Computed values

DFT (r2SCAN) run on (001)-oriented Sr₂PtIn₂ surface (C2/m, No. 12), In termination above Sr finished: work function Φ = 3.1 eV
hybrid DFT (HSE06) run on rutile TiO2 (P42/mnm), Ta on Ti's site (remark: further charges may be stable) finished: (+/0) defect level above the top of the valence band = 3.13 eV, (+/0) defect level below the bottom of the conduction band = 0.27 eV
DFT (r2SCAN) run on (001)-oriented Ca₂BN₂H surface (Pnma, No. 62), Ca termination above N finished: outward relaxation of surface Ca atoms relative to the slab center = -0.25 Å
r²SCAN with HSE06 band edges run on β-Mg₂P₂O₇, C at the O position, on the 2c site with fractional coordinates (0, 0, 0.5) finished: (-/2-) defect level above the top of the valence band = 4.47 eV, (-/2-) defect level below the bottom of the conduction band = 3.03 eV
hybrid DFT (HSE06) run on ordered W₀.₅Mo₀.₅Se₂ (P6̄m2, No. 187), Se-site vacancy, Wyckoff 2i, x = 2/3, y = 1/3, z = 0.37 finished: (0/-) defect level above the top of the valence band = 0.81 eV, (0/-) defect level below the bottom of the conduction band = 0.61 eV
hybrid DFT (HSE06) run on alpha-Al2O3 (R-3c), La on Al's site next to interstitial O (remark: the host may rearrange around O_i(+2)) finished: Eb (Fermi energy at the valence band edge, > 0 is attractive) = 0.11 eV
DFT (r2SCAN) run on (100)-oriented EuMgPb surface (Pnma, No. 62), Eu termination above Mg finished: magnetization integrated within the sphere around each topmost Eu atom = 6.96 Bohr magnetons
r²SCAN+rVV10 run on CrSeBr (Pmmn, No. 59) finished: layer exfoliation energy = 15.7 meV/Å^2, energy per atom required to isolate a layer from the bulk = 48 meV per atom, ionisation energy I of the free-standing layer = 6.33 eV, monolayer electron affinity χ = 5.66 eV
hybrid DFT (HSE06) run on β-Si₃N₄, O–O defect pair (O_N–O_N) (remark: the host may rearrange around O_N–O_N(-2)) finished: metastable (-/2-) defect level above the top of the valence band = 4.00 eV, metastable (-/2-) defect level below the bottom of the conduction band = 1.78 eV
hybrid DFT (HSE06) run on Ta₂W₂O₁₁ (R3̄m, No. 166) finished: theoretical single-layer band gap = 4.47 eV
hybrid DFT (HSE06) run on hafnon (HfSiO₄), F–Ti defect pair (F_O–Ti_Hf) (remark: some electrons of F_O–Ti_Hf(-4) may be the host's own) finished: (3-/4-) defect level above the top of the valence band = 7.14 eV, (3-/4-) defect level below the bottom of the conduction band = 0.10 eV
DFT (r2SCAN) run on (101̄1)-oriented Ca₃Pt₇Al₂ surface (R3̄m, No. 166), half a layer of Ca termination above Pt finished: average surface stress (fxx + fyy)/2 (positive in tension) = 1.2 N/m
hybrid DFT (HSE06) run on rutile MgF₂, Sc at the Mg position finished: no-phonon line energy for hole trapping by the defect in charge state 0 = 7.68 eV, reorganisation energy λ for hole capture by a centre of charge 0 = 1.70 eV, average vibrational quantum for hole capture by a center of charge 0 = 60 meV, lower-bound Huang-Rhys factor for capture of a hole by the defect with charge 0 = 28.2, classical activation energy for non-radiative capture of a hole by the defect with charge 0 = 5.26 eV, PL peak position for radiative hole capture by the 0 charge state = 5.98 eV
hybrid DFT (HSE06) run on antifluorite Rb2O (Fm-3m), (331) surface, ending in Rb over O, from the bulk band edges finished: electron affinity (EA) = -0.2 eV
r²SCAN+rVV10 run on Hg2Cd2ZnTe5 (I-4m2), (1110) surface, ending in Hg2Cd2ZnTe5 over Hg2Cd2ZnTe5 finished: average surface stress (fxx + fyy)/2 (positive in tension) = 0.3 N/m
hybrid DFT (HSE06) run on ordered Mg₀.₅Hg₀.₂₅Cd₀.₂₅S (I4̄2m, No. 121), N at the S position (remark: further charges may be stable) finished: (3+/+) defect level above the top of the valence band = 0.52 eV, (3+/+) defect level below the bottom of the conduction band = 2.06 eV, (+/-) defect level above the top of the valence band = 0.90 eV, (+/-) defect level below the bottom of the conduction band = 1.68 eV
r²SCAN with HSE06 band edges run on Ca2Hf7O16 (R-3), V on Hf's site, site 3a at 0 0 0 (remark: further charges may be stable) finished: number of unpaired electrons in the +1 charge state = 0.00, number of unpaired electrons in the 0 charge state = 1, number of unpaired electrons in the -1 charge state = 2, number of unpaired electrons in the -2 charge state = 3
hybrid DFT (HSE06) run on SrY₂O₄ (Cmcm, No. 63), Sr-site vacancy (remark: further charges may be stable) finished: (2+/+) defect level above the top of the valence band = 0.01 eV, (2+/+) defect level below the bottom of the conduction band = 4.68 eV, (+/0) defect level above the top of the valence band = 1.09 eV, (+/0) defect level below the bottom of the conduction band = 3.61 eV, (0/2-) defect level above the top of the valence band = 1.26 eV, (0/2-) defect level below the bottom of the conduction band = 3.44 eV
r²SCAN+rVV10 with HSE06 band edges run on Tl4SiS4 (Cc), O on S's site, site 4a at 0.47 0.06 0.62, in the growth that favours it most (remark: further charges may be stable) finished: defect formation enthalpy with the Fermi energy at midgap = 1.05 eV
r²SCAN+rVV10 run on Cu(SCN)2 (P-1), (001) surface, ending in S over C finished: average surface stress (fxx + fyy)/2 (positive in tension) = 0.0 N/m
hybrid DFT (HSE06) run on diamond-cubic Ge (Fd3̄m, No. 227), migration of the H interstitial, singly negative finished: migration energy (Em) for three-dimensional transport = 0.64 eV
DFT (r2SCAN) run on (100)-oriented Heusler Pd₂MnSn surface, MnSn termination above 2 Pd finished: work function Φ = 4.1 eV
hybrid DFT (HSE06) run on zincblende CdTe, Cl–Cl defect pair (Cl_Te–Cl_Te) (remark: the host may rearrange around Cl_Te–Cl_Te(0)) finished: Eb ((Cl_Te–Cl_Te)⁰ formed from Cl_Te⁺ + Cl_Te⁺ + 2 e⁻, > 0 is attractive) = 0.22 eV
DFT (r2SCAN) run on (100)-oriented Hf₃Cu₄Si₄ surface (Immm, No. 71), Hf₃Cu₄Si₄ termination above Hf₃Cu₄Si₄ finished: average surface stress (fxx + fyy)/2 (positive in tension) = 2.4 N/m